Simulation summary

Compound	Space group	Case	Functional	Remark	Result
ordered In0.5Al0.5N	Cm	neutral aluminum vacancy defect (site 2 of 3), supercell of 36 atoms	DFT (PBEsol)	-	net μ_spin per cell 3.001 μ_B
Sr2ZnMoO6	I4/m	V substituting for Mo, 1 in 4	r2SCAN+D3(BJ)-ATM	doubtful	net μ_spin per cell 1 μ_B
In2CS	R3m	germanium incorporated on the indium sublattice (4-fold site), 1/14 substitution	DFT (PBE)	doubtful	net μ_spin per cell 0.926 μ_B
BiSb3Se3Te3	Cm	neutral antimony-on-selenium antisite defect (next to 3 Bi and 3 Sb), supercell of 30 atoms	PBE0	doubtful	net μ_spin per cell 0.000 μ_B; largest atomic spin magnetic moment 0.000 μ_B